lithium zinc iodide (Li₂ZnI₄) in I-42m by r2SCAN+rVV10 -> E_f -1.06 eV/atom
cubic NiP2 in Pa-3 by hybrid DFT (HSE06) -> theoretical band gap 0.00 eV; vs measured: NiP2 (C2/c): optical gap 0.73 eV (298 K)
ScGaAl2 in P4/mmm by DFT (r2SCAN) -> electrical resistivity of a square nanowire 8 nm wide at 300 K (r2SCAN) 24.6 μΩ-cm
K-Pt-Sn compound KPt₂Sn₂ in P4/nmm by r2SCAN+rVV10, from the optical spectrum -> Drude plasma frequency 4.30 eV
SrZr₄As₆O₂₄ in R-3 by DFT (r2SCAN) -> V/N 16.0 Å3/atom
lithium nickel iridium hydride (Li₂NiIrH₆) in Fm-3m by DFT (r2SCAN) -> highest Γ-point phonon frequency without LO–TO splitting 2097 cm⁻¹, lowest optic-mode frequency ω_opt,min -54 cm⁻¹
Y3AlC3 in Pmma by r2SCAN+rVV10 -> calculated density 4.39 g/cc, energy relative to competing phases -10 meV atom⁻¹, cohesive energy Ec 6.23 eV/atom, electronic DOS g(EF) 0.29 per eV per atom
lanthanum ruthenium hydride (LaRuH₃) in Pm-3m by DFT (r2SCAN) -> theoretical band gap 0.00 eV
NiTi2Te4 in C2/m by r2SCAN+rVV10 -> net magnetic moment μ 0.00 μB/atom
Pb2DyTaO6 in C2 by a switching path (energies and Berry phases in PBEsol) -> intrinsic coercive electric field Ec 5.7 MV/cm
Li-Ca-Cu-Bi compound LiCa₂CuBi₄ in P-4m2 by r2SCAN+rVV10 -> net magnetic moment μ 0.00 μB/atom
K2CoTlH6 in Fm-3m by DFT-PBE -> theoretical Eg (direct) 1.31 eV
Tm3ScTe6 in Fdd2 by DFT (r2SCAN) (remark: 4f moments left out) -> net magnetic moment μ 0.00 μB/atom
CaGa2 in P63/mmc by anisotropic Eliashberg theory in PBEsol -> anisotropic Eliashberg Tc 0.0 K
SnYSbO₆ in P312 by a calculation of effective masses (r2SCAN on HSE06's structure, without spin-orbit coupling) -> magnitude of the exchange splitting of the valence band edge 0.00 eV
ZnMgNBr in Pmma by DFT (r2SCAN) -> V/N 18.8 Å3/atom